MnRh₂Al₃ (space group No. 123), (001)-plane biaxial strain: +1.5% by HISS => net magnetization 0.54 μ_B/atom
PtPd₂Al (space group No. 123) by DFT (r2SCAN) => calculated band gap 0.00 eV
Sn₂F₃Cl (space group No. 63) by DFT (r2SCAN) (remark: without LO-TO splitting) => highest-frequency Γ mode without LO–TO splitting 439 cm-1
Ga₅AlN₆ (space group No. 65), (001)-plane biaxial strain: +1% by DFT (r2SCAN) => strain energy 2.107 meV/atom, mean biaxial stress (tension positive) 3.585 GPa
Cs₂Rb₂BeAsP (space group No. 160), (0001) in-plane biaxial strain of +2.25%, no out-of-plane cell relaxation by DFT (PBEsol) => strain energy 4.166 meV/atom, mean biaxial stress (tension positive) 0.738 GPa
Ru₃CdSiGe (space group No. 139) by DFT (PBEsol) => calculated band gap 0.00 eV
WVPd₄ (space group No. 123) by PET-OMAD-S (machine-learned potential) (remark: without LO-TO splitting) => highest-frequency Γ mode without LO–TO splitting 277 cm-1
GaAl₃P₂Sb₂ (space group No. 160) by PET-MAD-S 1.6 (machine-learned potential) (remark: without LO-TO splitting) => highest-frequency Γ mode without LO–TO splitting 432 cm-1
Ag₃As₁₁ (space group No. 8), (001)-plane biaxial strain: +2% by MACE-MPA-0 (machine-learned potential) => strain energy 3.426 meV/atom
PdIn₂ (space group No. 225) by hybrid DFT (HSE06) => incompressibility 86 GPa
SrAl₂S₄ (space group No. 97) by revTPSS => formation enthalpy -1.51 eV per atom
Au3Pd2In (space group P-6m2) by hybrid DFT (HSE06) (remark: doubtful: it includes the strain energy of another functional's geometry) => formation enthalpy -0.20 eV per atom
CdHg4S2Se3 (space group R3m) by DFT (r2SCAN) => frequency of the lowest Γ-point optical mode (negative values denote imaginary frequencies) 16.26 cm-1
CoPtGe₂Si₂ (space group No. 166) by DFT (r2SCAN) => ρ(300 K) 21.1 μΩ cm
WN₂ (space group No. 187), (101̄0)-plane biaxial strain: +2.4% by r2SCAN+SOC => calculated band gap 0.67 eV
VAu (space group No. 10) by hybrid DFT (HSE06) => formation enthalpy 0.06 eV per atom